Formula; Symmetry; Method; Remark; Result
CaMgGe2S6; C2/c; r2SCAN shifted to the HSE06 gap; -; "refractive index at long wavelengths 2.34; electronic permittivity 5.50; refractive index at 589 nm 2.50; birefringence at long wavelengths 0.063; birefringence at 589 nm 0.112; onset of direct absorption at 1 per μm 2.51 eV"
WPt9Zn2; P4/mmm; r2SCAN; -; formation energy -0.37 eV per atom
C4H6O2S2; P-1; r2SCAN+rVV10; -; "electrons per atom (filled shells, S 3p) 4.0; band centre from the valence band top (filled shells, S 3p) -3.01 eV"
scheelite-type NaNdMo2O8; -; r2SCAN; 4f levels left out; "energy above hull 0.0 meV/atom; density 5.04 g/cm³"
Mo6RuGa; Pm-3; r2SCAN; -; "electrons per atom (filled shells, Mo 4d) 5.2; band centre from the Fermi level (filled shells, Mo 4d) -2.73 eV; electrons per atom (filled shells, Ru 4d) 7.1; band centre from the Fermi level (filled shells, Ru 4d) -3.03 eV; electrons per atom (filled shells, Ga 4s) 1.0; band centre from the Fermi level (filled shells, Ga 4s) -7.75 eV"
Ag25Bi3O18; P-3; r2SCAN; -; "electron density of states mass 0.96 m_e; effective density of conduction states at 300 K 2.4e+19 per cm³; distance to the next conduction band 1.48 eV; hole mass 8.4 m_e; hole density of states mass 7.6 m_e; effective density of valence states at 300 K 5.2e+20 per cm³"
Sc3Au4Si2; C2/m; r2SCAN; -; "elastic constant (C11) 173 GPa; elastic constant (C12) 109 GPa; elastic constant (C13) 88.6 GPa; elastic constant (C22) 241 GPa; elastic constant (C23) 99.1 GPa; elastic constant (C33) 152 GPa"
double half-Heusler Ti2Ni2InSb; -; r2SCAN; -; "bulk over shear modulus 1.84; longitudinal sound speed 5.65 km/s; transverse sound speed 3.17 km/s; mean sound speed 3.53 km/s; Debye temperature 407 K; minimum lattice thermal conductivity 1.0 W/(m K)"
La3Sn2Ge2; Immm; r2SCAN; -; "wavelength (dip in reflectance) 600 nm; reflectance (dip in reflectance) 41 %"
Na2TlPuO6; P21/c; r2SCAN; -; "energy above hull 48 meV/atom; cohesive energy 4.33 eV/atom; density 7.18 g/cm³; formation energy with spin-orbit coupling -1.923 eV/atom"
Ba2RhCuZn6; Fm-3m; r2SCAN; -; "unscreened plasma energy of free electrons 2.44 eV; lowest plasmon 10.69 eV; sunlight absorbed by an opaque piece 51 %; daylight through a 10 nm film 26 %; mean interband ε2 from 800 to 2500 nm 22"
AgAu6Ga; P4/mmm; r2SCAN; -; "absorption of a small sphere in water (400 to 700 nm) 26 μm²/μm³; absorption of a small sphere in water (700 to 1350 nm) 1.8 μm²/μm³"